Calculated properties

T-phase (P42/nmc) ZrO2 (110) film with 6 layers of metal ions and vacuum on both sides, indexing cell: 3.6 × 3.6 × 5.2 Å, in-plane lattice: relaxed, reference area: as cut, surfaces: bare; r2SCAN+rVV10 (remark: not checked against measurements; the k-mesh can miss a band edge); EA (bulk band edge, mean of both faces): 3.61 eV
substrate-free HfO2 film 8 cation layers thick, cut parallel to the (-101) plane of the monoclinic P21/c crystal, 3 O replaced by NH on each surface per 35 Å² cell; r2SCAN+rVV10 (remark: not checked against measurements; sensitive to the arrangement of H; the k-mesh can miss a band edge); EA (bulk band edge, mean of both faces): 0.88 eV
substrate-free Hf0.5Zr0.5O2 film 6 cation layers thick, cut parallel to the (010) plane of the monoclinic P21/c crystal, ordered in alternate Hf and Zr planes, 2×1 simulation cell, zero adsorbate coverage; HSE06 on r2SCAN+rVV10 geometries (remark: not checked against measurements; the k-mesh can miss a band edge); EA (bulk band edge, mean of both faces): 3.56 eV
free-standing (01-11) film of 2 cation layers cut from hexagonal (P-3m1) La2O3, orientation given in the axes of a 3.9 × 3.9 × 6.1 Å cell, both faces clean; HSE06 on r2SCAN+rVV10 geometries (remark: not checked against measurements; the k-mesh can miss a band edge); EA (bulk band edge, mean of both faces): 0.46 eV